First-principles data

crystal  symmetry  case  method  remark  result
Fe2PtNi9  P4/mmm  -  PBEsol  -  DOS within ~0.4 eV of EF 1.034 states/eV per atom; spin polarisation in the vicinity of the Fermi level -53.19 %; max. atomic spin moment ms 2.829 Bohr magnetons
Ba2BiNbO6  Amm2  -  r2SCAN  -  enthalpy of formation -2.60 eV atom⁻¹
GeSb2Se2Te2  -  sheet, uniaxial ε = -1.5% along the shortest lattice translation  HSE06@PBE  -  theoretical energy gap 0.87 eV
SrHfSb2S2  P4mm  -  PBEsol  without LO-TO splitting  highest-frequency Γ mode without LO–TO splitting 284 1/cm
Mg3CdZn4O8  #6  -  r2SCAN  -  a-axis length 5.238 Å; b lattice parameter 6.622 Å; lattice parameter c 5.689 Å; mass density 4.837 g cm⁻³; avg. NN distance rNN 1.976 Å; conventional unit-cell parameter β 90.01 °
Pb6SnSe7  #148  -  PBE  doubtful: the gap is so narrow that the bands may be inverted  directionally averaged hole effective mass (harmonic mean) 0.106 m_0
Rb4CoVO6  Amm2  -  r2SCAN  -  net magnetization 0.00 μ_B/atom
Mn3Ni2AgP3  Amm2  -0.8% biaxial strain in the (001) plane  RPBE  -  net magnetization 0.72 μ_B/atom
MoGeSi  I4mm  +1% biaxial strain in the (001) plane  PBE  -  lattice strain perpendicular to the (001) planes -0.403 %
zinc-blende ZnSe  F-43m  -  PBEsol  -  optical birefringence (extraordinary minus ordinary) 0.000
Ti2CN  #59  uniaxial ε_[100] = +1.6%, ε⊥ = 0  MACE-MPA-0 (machine-learned potential)  -  elastic strain energy 4.289 meV per atom; uniaxial stress σ (positive in tension) 8.612 GPa
GeSi5N8  #6  ε_biax = -1% in the (010) plane  MS2  -  CBM effective mass 0.47 m_0
antifluorite K2O  -  -  PET-OMAD-S (machine-learned potential)  -  longitudinal wave velocity of the polycrystalline aggregate 4.382 km/s; transverse acoustic velocity vT in polycrystalline form 2.258 km/s; θD from the mean sound velocity 272.2 K
CdIn2HfO6  P-6m2  -  r2SCAN  -  volume 13.8 Å³ per atom
NiPdRh4S8  #216  (001) in-plane biaxial strain of +2.4%, no out-of-plane cell relaxation  PBEsol  -  DOS within ~0.4 eV of EF 0.665 states/eV per atom
ZnHgBr4  -  sheet, biaxially strained in plane by +2.4%  PBE  -  CBM effective mass 0.40 m_0